DFT results

formula; system; theory; remark; ¹⁷O quadrupolar coupling constant C_Q [MHz]
amorphous InGaZnO4 of low density (5.53 g/cm³); O atom (bonded to 1 In, 1 Ga and 1 Zn at 1.84 to 2.04 Å), defect-free, quenched sample 7; LAK on r²SCAN geometries; "such values missed their lab check; a learned potential made the glass"; 5.20